[PET-OMat-S (machine-learned potential)] hexagonal TiTaAl (P63/mmc) (remark: without LO-TO splitting): highest Γ-point phonon frequency = 340 cm⁻¹
[r2SCAN meta-GGA] monoclinic CoAu5In4 (Cm) (remark: without LO-TO splitting): highest Γ-point phonon frequency = 196 cm⁻¹
[MACE-MPA-0 (machine-learned potential)] orthorhombic MgHf3Pt2 (Pmc21) (remark: without LO-TO splitting): highest Γ-point phonon frequency = 248 cm⁻¹
[GGA-PBEsol] orthorhombic LaFe2PN (Cmcm) (remark: without LO-TO splitting): highest Γ-point phonon frequency = 788 cm⁻¹
[GGA-PBEsol] tetragonal SrAu5Zn (I-4m2) (remark: without LO-TO splitting): highest Γ-point phonon frequency = 181 cm⁻¹
[GGA-PBEsol] triclinic Li5CuO4 (P-1) (remark: without LO-TO splitting): highest Γ-point phonon frequency = 622 cm⁻¹
[GGA-PBEsol] tetragonal BaZn2AlGe (I4mm) (remark: without LO-TO splitting): highest Γ-point phonon frequency = 277 cm⁻¹
[MACE-MPA-0 (machine-learned potential)] Y2ScCu3 (P4/mmm) (remark: without LO-TO splitting): highest Γ-point phonon frequency = 169 cm⁻¹